{"compound": "SiC", "space_group": "#216", "system": "Sc on Si's site at the Si core of the Lomer edge dislocation, Burgers vector 1/2⟨110⟩, line along ⟨110⟩, glide plane (001), core structure: 5/7 ring, one defect per 12.3 Å of line", "method": "r2SCAN", "remark": "the crystal between the cell's cores is strongly sheared", "distance between Sc and its closest neighboring atom at the core, charge -1 [Å]": 2.15, "Loewdin partial charge of the scandium atom at the dislocation core, for overall defect charge -1 [e]": 1.10, "distance of the lowest-energy site from the dislocation core centre, charge state -1 [Å]": 1.8, "excess Voronoi volume, in the undecorated dislocation core, of the lowest-energy site for defect charge -1 [%]": 14.5}